Calculated properties

crystal	symmetry	system	functional	distance from B to its farthest first-shell neighbor [Å]	relative volume change [%]
AlB2N3	Cm, No. 8	at 2.5 GPa	r²SCAN+rVV10	1.480	-1.298